Simulation summary

a-GaZnO (Ga:Zn = 1:2), O atom (bonded to 1 Ga and 3 Zn; 3.60 Å from the defect) at an O vacancy (charge 0; the missing O was bonded to 2 Ga and 1 Zn; nearest metals Zn at 1.5 Å, Ga at 1.9 Å, Ga at 2.4 Å, Zn at 3.2 Å and Zn at 3.4 Å); LAK on r2SCAN geometries (remark: such values missed their lab check; a learned potential made the glass); oxygen-17 quadrupolar coupling C_Q: 3.27 MHz
non-crystalline In–Ga–Zn oxide with [In]:[Ga]:[Zn] = 1:4:1, O atom (bonded to 2 In and 1 Ga; 2.65 Å from the defect) at an O vacancy holding two H (charge +2; as one H on metal and a hydroxyl; the missing O was bonded to 3 Ga; nearest metals Ga at 1.5 Å, Zn at 2.9 Å, Ga at 3.0 Å, Ga at 3.0 Å and Ga at 3.0 Å); r2SCAN (remark: such values missed their lab check; a learned potential made the glass; includes a lasting rearrangement of the glass); oxygen-17 quadrupolar coupling C_Q: 5.18 MHz; electric field gradient asymmetry parameter: 0.21
a-GaZnO (Ga:Zn = 5:1), O atom (bonded to 4 Ga; to 3 Ga without the defect; 3.72 Å from the defect) at an O vacancy (charge +2; the missing O was bonded to 3 Ga; nearest metals Ga at 2.3 Å, Ga at 2.3 Å, Ga at 2.9 Å, Ga at 3.0 Å and Zn at 3.3 Å); HSE06 on r2SCAN geometries (remark: such values missed their lab check; a learned potential made the glass; includes a lasting rearrangement of the glass); oxygen-17 quadrupolar coupling C_Q: -2.96 MHz
amorphous Ga2O3, O atom (bonded to 3 Ga; 2.84 Å from the defect) at an O vacancy (charge 0; the missing O was bonded to 3 Ga; nearest metals Ga at 1.4 Å, Ga at 1.7 Å, Ga at 2.3 Å, Ga at 3.0 Å and Ga at 3.6 Å); r2SCAN (remark: such values missed their lab check; a learned potential made the glass); oxygen-17 quadrupolar coupling C_Q: 4.96 MHz; electric field gradient asymmetry parameter: 0.26
a-GaZnO (Ga:Zn = 1:1), O atom (bonded to 1 Ga and 2 Zn; 3.25 Å from the defect) at interstitial H (charge -1; as a hydroxyl; nearest metals Zn at 2.2 Å, Zn at 2.3 Å, Zn at 2.4 Å, Zn at 2.5 Å and Zn at 2.8 Å); LAK on r2SCAN geometries (remark: such values missed their lab check; a learned potential made the glass; metals trap two of the electrons; includes a lasting rearrangement of the glass); oxygen-17 quadrupolar coupling C_Q: 3.68 MHz
reduced-density amorphous InGaZnO<sub>4</sub> (ρ = 5.24 g cm⁻³), O atom (bonded to 2 Ga and 1 Zn; 2.99 Å from the defect) at an O vacancy holding two H (charge 0; as two H on metals; the missing O was bonded to 1 In, 1 Ga and 1 Zn; nearest metals Ga at 1.7 Å, Zn at 2.0 Å, In at 2.6 Å, Zn at 3.0 Å and In at 3.6 Å); HSE06 on r2SCAN geometries (remark: such values missed their lab check; a learned potential made the glass; includes a lasting rearrangement of the glass); oxygen-17 quadrupolar coupling C_Q: 5.25 MHz
a-InGaO (In:Ga = 2:1), O atom (bonded to 3 In and 1 Ga; 2.67 Å from the defect) at an O vacancy holding one H (charge +1; as H on metal; the missing O was bonded to 4 In; nearest metals In at 2.2 Å, In at 2.2 Å, In at 2.4 Å, In at 2.6 Å and In at 3.6 Å); HSE06 on r2SCAN geometries (remark: such values missed their lab check; a learned potential made the glass); oxygen-17 quadrupolar coupling C_Q: 3.04 MHz
a-InZnO (In:Zn = 1:3), O atom (bonded to 2 In and 2 Zn; 3.48 Å from the defect) at an O vacancy (charge +2; the missing O was bonded to 1 In and 2 Zn; nearest metals Zn at 2.2 Å, In at 2.2 Å, Zn at 2.2 Å, Zn at 2.5 Å and Zn at 2.8 Å); r2SCAN (remark: such values missed their lab check; a learned potential made the glass); oxygen-17 quadrupolar coupling C_Q: 1.71 MHz; electric field gradient asymmetry parameter: 0.81
a-GaZnO (Ga:Zn = 2:1), O atom (bonded to 3 Ga at 1.84 to 1.93 Å) (the lower in coupling of 2 such), defect-free, melt-quenched sample 5; LAK on r2SCAN geometries (remark: such values missed their lab check; a learned potential made the glass); oxygen-17 quadrupolar coupling C_Q: 5.01 MHz
amorphous In-Zn oxide (In:Zn = 2:1), O atom (bonded to 4 In; 3.58 Å from the defect) at interstitial H (charge +1; as a hydroxyl; nearest metals In at 2.5 Å, In at 2.6 Å, Zn at 2.7 Å, In at 2.8 Å and Zn at 2.9 Å); HSE06 on r2SCAN geometries (remark: such values missed their lab check; a learned potential made the glass); oxygen-17 quadrupolar coupling C_Q: 2.37 MHz
amorphous In-Ga oxide (In:Ga = 1:2), O atom (bonded to 1 In and 2 Ga; 2.64 Å from the defect) at an O vacancy (charge +2; the missing O was bonded to 1 In and 2 Ga; nearest metals Ga at 1.7 Å, Ga at 2.0 Å, In at 2.5 Å, Ga at 3.0 Å and Ga at 3.0 Å); HSE06 on r2SCAN geometries (remark: such values missed their lab check; a learned potential made the glass); oxygen-17 quadrupolar coupling C_Q: 5.81 MHz
non-crystalline In–Ga–Zn oxide with [In]:[Ga]:[Zn] = 2:1:3, O atom (bonded to 3 In and 2 Zn; 2.92 Å from the defect) at interstitial H (charge +1; as a hydroxyl; nearest metals In at 2.5 Å, Zn at 2.6 Å, In at 2.6 Å, Zn at 2.7 Å and Zn at 2.8 Å); LAK on r2SCAN geometries (remark: such values missed their lab check; a learned potential made the glass); oxygen-17 quadrupolar coupling C_Q: -2.05 MHz